Calculated properties

Ba3La4O9 [R32]; r2SCAN+D3(BJ); frequency of the lowest Γ-point optical mode (negative values denote imaginary frequencies) -31.54 cm^-1; average high-frequency dielectric constant 3.982; n_avg (long-wavelength limit, mean over directions) 1.996; birefringence (ne − no) -0.015
BaB2SiO6 [R-3]; TM; E_f -2.74 eV atom⁻¹
KSrP [F-43m]; PBEsol; Hill-averaged Poisson ratio 0.288; longitudinal sound velocity vl (polycrystalline) 4.292 km/s; shear sound speed (polycrystalline) 2.341 km/s; Debye temperature from elastic constants 243.2 K
CdPb2S3 [Immm], on the lattice of MgPb2S3; AM05; calculated VBM–CBM gap 0.40 eV
NiAlCu2 [I-4m2]; r2SCAN; electronic density of states near the Fermi level (within about 0.2 eV) 0.419 states/eV per atom; mean carrier speed at the Fermi energy 6.788 10⁵ m/s; free-carrier plasma energy averaged over all directions 7.116 eV; Drude plasma frequency for light polarized in the basal plane 6.445 eV; bare c-axis plasma frequency ωp,c 8.298 eV; ⟨ρλ⟩ (orientational average) 7.426 10⁻¹⁶ Ω m²
Nb2Cr3Mo [R-3m]; rev-vdW-DF2; electronic density of states near the Fermi level (within about 0.2 eV) 1.256 states/eV per atom
Sr2CoAuP [P4/mmm]; LDA; electronic density of states near the Fermi level (within about 0.2 eV) 0.533 states/eV per atom
CaCdSe2 [R-3m]; SevenNet-l3i5 (machine-learned potential); elastic stiffness c44 19.87 GPa; Hill-averaged Poisson ratio 0.336; longitudinal sound velocity vl (polycrystalline) 4.107 km/s; shear sound speed (polycrystalline) 2.043 km/s; Debye temperature from elastic constants 233.2 K
Mn2SiMoC4 [P3m1]; PET-OMat-S (machine-learned potential) (remark: without LO-TO splitting); top zone-centre optical mode 781 cm^-1
B2Sc3N5 [R3m]; MACE-MPA-0 (machine-learned potential); frequency of the lowest Γ-point optical mode (negative values denote imaginary frequencies) -213.8 cm^-1
Nb4WCN4 [P-6m2]; PET-OMat-S (machine-learned potential); frequency of the lowest Γ-point optical mode (negative values denote imaginary frequencies) 87.75 cm^-1
NiWTe [P3m1]; HSE06; electronic density of states near the Fermi level (within about 0.2 eV) 0.447 states/eV per atom; mean carrier speed at the Fermi energy 3.314 10⁵ m/s
HfSnS4 [P3m1], +3% uniaxial strain along [1-100]; rVV10; volume 23.7 Å³ per atom
Hf2VTiN4 [Pmm2]; r2SCAN; crystal density 9.963 g/cm^3; average nearest-neighbour interatomic distance 2.160 Å; a 3.145 Å; cell parameter along the b axis 4.402 Å; c lattice constant 6.162 Å; mean bond length between the V site and its 6 nearest neighbours 2.196 Å
RuIn3 [P42/mnm], +2% biaxial strain in the (110) plane, other dimensions held; r2SCAN; frequency of the lowest Γ-point optical mode (negative values denote imaginary frequencies) 46.09 cm^-1
SrAu2O2 [I41/amd]; r2SCAN+D4 (remark: without LO-TO splitting); top zone-centre optical mode 555 cm^-1
Ag2ZnTiS2Te2 [Fmm2]; PBEsol; volume 24.8 Å³ per atom
Ca3HgZn2Te6 [P3m1]; DD-r2SCANH; calculated VBM–CBM gap 1.74 eV
LiAgInCl3 [Imm2]; HSEsol; calculated VBM–CBM gap 3.37 eV
TaW2ReP4 [C2]; r2SCAN; mean bond length between the Re site and its 6 nearest neighbours 2.455 Å
TiNbCr4 [F-43m]; PBEsol; frequency of the lowest Γ-point optical mode (negative values denote imaginary frequencies) 208.8 cm^-1
Al4P2AsSb [Amm2], +1.5% biaxial strain in the (001) plane; PBEsol; volume 23.4 Å³ per atom
ordered Sn0.125Si0.875 [Cmm2]; revM06; calculated VBM–CBM gap 1.71 eV
CoPdPt2Ni4Ge2Si2 [I4mm]; r2SCAN; volume 12.7 Å³ per atom
Y5C [R-3m]; rVV10; E_f -0.14 eV atom⁻¹
LuPb [Cmcm]; HISS; electronic density of states near the Fermi level (within about 0.2 eV) 0.388 states/eV per atom; mean carrier speed at the Fermi energy 6.605 10⁵ m/s
TiSi3O8 [P2/m]; r2SCAN; frequency of the lowest Γ-point optical mode (negative values denote imaginary frequencies) 119.5 cm^-1; isotropic average of the lattice thermal conductivity tensor at 300 K 30.42 W/mK; average lattice thermal conductivity of the isotopically pure crystal at 300 K 30.74 W/mK
Al4NP2As [R3m]; LDA; Hill shear modulus 41.93 GPa; VRH Young's modulus 109.6 GPa; elastic stiffness c11 145.6 GPa; elastic stiffness c12 72.75 GPa; elastic stiffness c13 53.13 GPa; elastic stiffness c33 205.3 GPa
Ba2LaSbO6 [Fm-3m], on the lattice of Ba2YSbO6; PBEsol (remark: without LO-TO splitting); top zone-centre optical mode 829 cm^-1
Na2YBiTe4 [P2/m]; PBEsol; Debye temperature from elastic constants 186.5 K
VP [Pnma]; PBEsol; electronic density of states near the Fermi level (within about 0.2 eV) 0.432 states/eV per atom
Ga2Te3 [P21/m]; vdW-DF; E_f -0.29 eV atom⁻¹ [observed: Ga2Te3 (F-43m): formation enthalpy = -199 kJ/mol (298 K, calorimetry)]